Computed values

SiF2I(ads) on CoSi2(111) with Si termination / rev-vdW-DF2 / Bader charge on the adsorbate (net): -0.14 e / work function change upon adsorption at one adsorbate per 1.12 nm²: 0.50 eV / largest harmonic frequency of the adsorbed species: 828 cm-1
SiH3SiHSiH3(ads) on the mixed Mo–Si termination of tetragonal MoSi2(110) / rev-vdW-DF2 (remark: an adsorbate has partly split; some starts fell apart, so it may be short-lived) / Bader charge on the adsorbate (net): -0.58 e / work function change upon adsorption at one adsorbate per 1.25 nm²: 0.13 eV / largest harmonic frequency of the adsorbed species: 2122 cm-1